sodium hydrosulfide (NaSH) (P4/nmm, #129) by r2SCAN+rVV10 => barrier height for layer gliding 7.35 meV/Å², interlayer sliding barrier (at the harder gap if there are two) 7.35 meV/Å²
CsPdBi (P21/m) by rev-vdW-DF2 => barrier height for layer gliding 5.60 meV/Å², interlayer sliding barrier (at the harder gap if there are two) 5.60 meV/Å²
bismuth selenide (Bi₂Se₃) (P6₃mc, #186) by r2SCAN+rVV10 => barrier height for layer gliding 1.83 meV/Å², interlayer sliding barrier (at the harder gap if there are two) 1.83 meV/Å²
β′-arsenic telluride (P2₁/m, #11) by r2SCAN+D4 => barrier height for layer gliding 1.93 meV/Å², interlayer sliding barrier (at the harder gap if there are two) 1.93 meV/Å²
SnSbTeSeI (P321, #150) by r2SCAN+rVV10 => barrier height for layer gliding 0.54 meV/Å², interlayer sliding barrier (at the harder gap if there are two) 0.62 meV/Å²
1T-ZrTe2 (P-3m1) by r2SCAN+D4 => barrier height for layer gliding 2.87 meV/Å², interlayer sliding barrier (at the harder gap if there are two) 2.87 meV/Å²
SnSbTe₂I (P321, #150) by r2SCAN+rVV10 => barrier height for layer gliding 0.70 meV/Å², interlayer sliding barrier (at the harder gap if there are two) 0.91 meV/Å²
Bi₃SbTe₆ (R3̄m, #166) by r2SCAN+rVV10 => barrier height for layer gliding 2.89 meV/Å², interlayer sliding barrier (at the harder gap if there are two) 2.89 meV/Å²